[PET-OMat-S (machine-learned potential)] Pd5Mo [Cmmm, orthorhombic], neutral vacancy on the Mo sublattice, 36-site supercell, μ_Mo at the Mo-rich limit: ΔE_f = 1.14 eV
[DFT-HSE06] Ga2ZnAu2La(11-20) [P-3m1, trigonal], 8.8 Å thick layer (remark: doubtful: it includes the strain energy of another functional's geometry): specific surface energy = 1.01 J m⁻²
[r2SCAN+SOC] Y8PTe4Se3 [R-3m], neutral Y vacancy (next to 3 Se and 3 Te), 32-atom cell: electronic DOS in a window of about ±0.4 eV centered on the Fermi energy = 0.391 states/eV per atom
[r2SCAN+D3(BJ)] LiScC2O6 [R-3]: theoretical largest energy gap near the Fermi level = 4.576 eV, theoretical energy of the lowest unoccupied state relative to the highest occupied state = 4.576 eV